DFT results

Cr2Se3 (R-3c) / PBEsol / net magnetic moment μ 1.20 Bohr magnetons per atom
FeBi2 (Pnnm) / PBEsol+SOC / N(E) within ~0.2 eV of E_F 0.996 states/eV per atom / maximum site-projected spin moment 1.977 μB / maximum on-site orbital magnetic moment (absolute value) 0.182 μB
BLaPt3 (P4mm) / LDA / volume per atom 16.0 Å³/atom
RbTaO3 (Pm-3m) / PBEsol (remark: without LO-TO splitting) / highest-frequency Γ mode without LO–TO splitting 487 1/cm
InGa3PSb3 (P3m1) / PET-OMAD-S (machine-learned potential) / Hill-averaged shear modulus G_H 23.62 GPa / isotropic Young's modulus in the Voigt–Reuss–Hill (VRH) scheme 61.22 GPa / elastic tensor component C11 79.11 GPa / elastic tensor component C12 37.26 GPa / elastic tensor component C13 27.80 GPa / elastic tensor component C33 107.7 GPa
Al2AuZn3 (R-3m), same cell size and shape as Mg2AuZn3 / r2SCAN / average nearest-neighbor distance 2.722 angstrom / ⟨d⟩ from the Al site to its 16 NNs 3.082 angstrom
Ni5V (P-1) / HSE06 / calculated band-gap energy 0.00 eV
PbSi5Sn2 (P-42m), -1.5% axial strain in the [001] direction / vdW-DF3-opt1 / N(E) within ~0.2 eV of E_F 0.025 states/eV per atom / energy relative to the unstrained structure 1.308 meV per atom / longitudinal stress in uniaxial tension (+) or compression (−) -1.023 GPa
AgAsSe (P-3m1) / HSE06 / calculated band-gap energy 0.00 eV
As6C6Mn2Os (P-31m) / mBEEF / calculated band-gap energy 0.00 eV
Mg6ScY (P4/mmm) / LDA / lowest optical phonon frequency at Γ (imaginary shown as negative) 100.4 1/cm
GeMg4Mn4Si3 (I4mm), +1.5% axial strain in the [110] direction / r2SCAN (remark: not the ground state; doubtful: the cells may be in different spin or electronic states, so their differences needn't come from the stated change) / average strain perpendicular to the loading direction 1.282 %
AsBaMg2Sb3Sr3 (Cm) / r2SCAN / average distance from Sb to its 2 nearest neighbors 2.962 angstrom / average distance from As to its 2 nearest neighbors 2.712 angstrom
Nb4Si3GeS4 (I-42m) / rVV10 / formation energy per atom -0.67 eV atom⁻¹
ordered Al0.25In0.75N (P-43m) / r2SCAN+D4 / volume per atom 14.0 Å³/atom
Fe2Pd3Cu (P4/mmm), on the lattice of Fe2Pd3Au / PBEsol+DMFT / largest persistent d-electron local moment in the paramagnet 2.906 μB / max. instantaneous d moment 3.018 μB